Simulation summary

With ωB97M-V/SMD//B3LYP-D4, we obtain for the second intermediate on the aqueous F⁻ pathway for breaking the Si-O bond of the SiF<sub>3</sub>-OSiH<sub>3</sub> cluster representing SiO<sub>2</sub> (6 further explicit waters, etchant at 1 mol/L, associative path; at this point: adduct) a Si-O Wiberg bond order (bond to the leaving group) of 0.55, an intrinsic atomic orbital charge on the central Si of 1.97 e and an intrinsic atomic orbital charge on the leaving O of -1.02 e.